At the DFT (r2SCAN) level, WRh3 (10-10) [P6_3/mmc] shows a work function Φ of 4.8 eV.

At the HSE06 with spin-orbit coupling where it matters, at 300 K level, Bi2Mg4O9 [P-3c1] shows a conduction-band DOS effective mass from HSE06 of 0.35 mₑ.

At the r²SCAN+rVV10 level, Sc3In2Te6 [C2/m] shows a total magnetic moment per atom of 0.0 μB/atom.

At the DFT (r2SCAN) level, CaIn2S4 [Imma] shows a clamped-ion permittivity ε_∞ computed with the r2SCAN functional of 6.24.

According to DFT (r2SCAN), Th3P4-type Zr3N4 has a formation energy per atom of -1.7 eV atom⁻¹.

At the hybrid DFT (HSE06) level, MgGa2SiN4 [I-42m] shows a valence-band N_v*K* at the HSE06 level of 1.9, a smallest principal hole effective mass (HSE06) of 0.79 mₑ, a largest eigenvalue of the HSE06 hole effective mass tensor of 1.56 mₑ, a smallest HSE06-calculated vertical energy distance from the hole band to the next band near the VB edge of 0.06 eV, an assured valence-band Fermi surface complexity factor N_v*K* from HSE06 of 1.8 and an assured hole density-of-states effective mass (HSE06) of 1.73 mₑ.

According to RPBE, HoRhSb (201) [Pnma] (remark: on (201), next to Ho, Rh and Sb) has an E_a(N2(g) dissociative adsorption, RPBE) of 0.63 eV, a RPBE energy barrier for N2 dissociation from the molecularly adsorbed state of 1.34 eV, a N2 dissociation TS energy (RPBE) of 0.629 eV and a final-state energy E_FS for N2 dissociation (adjacent fragments, RPBE) of -0.59 eV.

At the r²SCAN+rVV10 level, RhCd8In15Ge8As32 [P1] shows an atomic volume of 26 Å³ per atom.